Calculated properties

clean Cu(111) surface, surface Cu atom (bonded to 9 Cu, and to N of the adsorbate; 0.1 Å above the adsorbate-free surface's top heavy atom) beside intact adsorbed SiH2(NMe2)2, adsorbed at an areal density of 1.14/nm² | r2SCAN+rVV10 | smallest bond length d(Cu–Cu) 2.50 Å | longest Cu-Cu bond distance 2.61 Å | interatomic distance of the Cu-N bond (substrate to adsorbate) 2.22 Å